With r²SCAN, quasi-harmonic to first order, we obtain for MgZr2O5 (space group Cmcm, #63) a thermal expansion along c at 300 K by r2SCAN of 8.5 10⁻⁶/K.
With r²SCAN+rVV10, quasi-harmonic to first order, we obtain for CuGeAsTe (space group Pca21, #29) a thermal expansion along c at 300 K by r2SCAN of 10.3 10⁻⁶/K.
With r²SCAN, quasi-harmonic to first order, we obtain for ZnSb4O9 (space group P2/c, #13) a thermal expansion along c at 300 K by r2SCAN of 0.7 10⁻⁶/K.